{"formula": "Ti3NbC4", "sg": "Pm-3m", "xc": "DFT-PBEsol", "K0 [GPa]": 284}
{"formula": "wurtzite HgTe", "sg": "P6_3mc", "xc": "DFT (LDA)", "K0 [GPa]": 47, "observed": "HgTe (zincblende, F-43m): bulk modulus = 43 GPa"}